Calculations on the band of the bend of CH bonded to two C (the 4th highest in wavenumber of 6 such; 2 modes per cell) at the reacting site after the step O-H* + SiPh(OMe)3 → O-SiPh(OMe)2* + MeOH on amorphous SiO$_2$ with 4.1 OH/nm² (1.5 nm² surface cell) with r2SCAN+rVV10 (remark: such values missed their lab check in r2SCAN+rVV10; one small patch, and a learned potential made the glass; the product may have lower forms) yield a position of the band's lowest-lying mode in the harmonic approximation of 998 cm⁻¹ and a highest harmonic frequency in the band of 1026 cm⁻¹.